{"formula": "lanthanum yttrium oxide (LaYO₃)", "sg": "Imma", "case": "Ca_La, 1-in-6 replacement", "xc": "DSH", "remark": "doubtful", "theoretical widest gap near the Fermi level [eV]": 3.066}
{"formula": "Ba₂Zn₄InGe₃", "sg": "P-4m2", "case": "V_Ge⁰ (4-fold site), 30-atom supercell, referenced to the pure elements", "xc": "r²SCAN+SOC", "remark": "doubtful: it includes the strain energy of another functional's geometry", "formation energy [eV]": 0.90}
{"formula": "Th₂Pb₂IBr₁₁", "sg": "P1", "xc": "r2SCAN", "remark": "doubtful", "hole mass (harmonic mean over directions) [m_e]": 0.805}
{"formula": "Au2Cu3", "sg": "R-3m", "case": "(0001) surface, 14.3 Å film", "xc": "WC", "remark": "doubtful: it includes the strain energy of another functional's geometry", "surface energy [J/m²]": 1.39, "experiment": "Cu0.6Au0.4 (alloy): mean surface energy 0.93 J/m² (1123 K)"}